Calculated properties

monoclinic HfNbZr$_4$Ti$_2$Si$_8$ in Pm; LAK (remark: doubtful: it includes the strain energy of another functional's geometry); energy relative to the composition-weighted average of HfZr$_2$TiSi$_4$ and NbZr$_2$TiSi$_4$ in their Pm forms -4.751 meV/atom